silanol-terminated SiO2(101) in the α-cristobalite structure, αOH = 4.9 OH/nm² (single silanols only), reaction O-Hf(NEtMe)3* + H2Se → O-Hf(NEtMe)2(SeH)* + HNEtMe (co-reactant's ligand exchange; following O-H* + Hf(NEtMe)4 → O-Hf(NEtMe)3* + HNEtMe; the grafted Hf is bonded to one O and one OH of the surface), 1.63 nm² surface cell; rev-vdW-DF2//r²SCAN+rVV10 (remark: r2SCAN+rVV10 missed its lab check on barriers; a lower path may exist; includes a rearrangement after desorption); overall barrier (largest rise from any state to a later one, desorption included): 0.60 eV
AsGa, gallium-site vanadium, spin magnetic moments of 2 and 3 μB in charge states 0 and -1, respectively; HISS (remark: such values missed their lab check); vertical emission energy if radiative (electron capture at charge 0): 0.40 eV; vertical photoionization energy (electron release from charge -1): 0.77 eV; vertical emission energy if radiative (hole capture at charge -1): 0.95 eV; vertical photoionization energy (hole release from charge 0): 1.32 eV
the gas-phase reaction Si(OCH3)3(CH2CH2CH3) + cyclo[OSiH2OSiH2OSiH2] → Si(OCH3)2(CH2CH2CH3)(OSiH2OSiH2OSiH2OCH3), second reactant: a molecular model of a siloxane ring of three Si; surface modeled: silica; r²SCAN-D4//ωB97X-D3(BJ) (remark: not checked against measurements); reaction enthalpy at 298 K: -56.1 kJ/mol
amorphous HfO2/amorphous SiO2 heterostructure, Hf atom (bonded to 5 O at 1.94 to 2.15 Å; 2.2 Å from the defect's centre; 0.8 Å into the amorphous HfO2 from the interface) at an O vacancy (charge +1; spin moment 1 μB; 2.7 Å into the amorphous HfO2 from the interface) in a stack; HSE06 ΔSCF (remark: atoms' shifts narrowly missed their lab check; one small model of the interface; the mean of any spin-split line; includes a wider rearrangement of the stack; includes a move of the unpaired electrons, which photoemission may not show; the frozen core made Hf's shifts 21% too large in test molecules); core-level Hf 4f binding-energy shift (relative to the same atom without the defect): -0.29 eV